DFT results

Q: What does HISS give for Al$_3$P$_2$Sb (space group Cm)?
A: The average volume per atom is 22.9 Å³/atom.

Task: estimate the PBEsol result for Be$_5$Hf (space group P6/mmm).
Answer: phonon contribution to the basal-plane electrical resistivity at 300 K 28.04 μΩ cm, phonon contribution to the c-axis resistivity at 300 K 29.44 μΩ cm, electron-phonon interaction constant lambda 0.427 and mean free path l$_e$ of conduction electrons at 300 K 9.014 nm